According to r²SCAN+rVV10, the reaction N-H* + N-Ti(OiPr)3* → (N)2Ti(OiPr)2* + iPrOH (later ligand exchange; following N-H* + Ti(OiPr)4 → N-Ti(OiPr)3* + iPrOH; the grafted Ti is bonded to one NH of the surface) on β-Si$_3$N$_4$(0001) terminated with 6.0 NH$_2$ and 6.0 NH groups per nm² (A$_{cell}$ = 1.50 nm²) (remark: may be largely strain) has a highest occupied level of the slab (after the step, with any gaseous product gone, relative to vacuum) of -4.50 eV, a lowest unoccupied level of the slab (after the step, with any gaseous product gone, relative to vacuum) of -1.44 eV and a change in the cell's outward dipole (after the step, with any gaseous product gone, from the surface before the step) of -0.14 e Å. At the r²SCAN+rVV10 level, the reaction O-Sn(NMe2)(OH)2* + H2O → O-Sn(OH)3* + HNMe2 (co-reactant's ligand exchange; following O-H* + Sn(NMe2)4 → O-Sn(NMe2)3* + HNMe2 and then O-Sn(NMe2)3* + H2O → O-Sn(NMe2)2(OH)* + HNMe2 and then O-Sn(NMe2)2(OH)* + H2O → O-Sn(NMe2)(OH)2* + HNMe2; the grafted Sn is bonded to one O of the surface) on SiO$_2$(101) (α-cristobalite, 4.9 single silanols/nm²) (A$_{cell}$ = 1.63 nm²) shows a highest occupied level of the slab (after the step, with any gaseous product gone, relative to vacuum) of -7.94 eV, a lowest unoccupied level of the slab (after the step, with any gaseous product gone, relative to vacuum) of -2.94 eV and a change in the cell's outward dipole (after the step, with any gaseous product gone, from the surface before the step) of -0.18 e Å.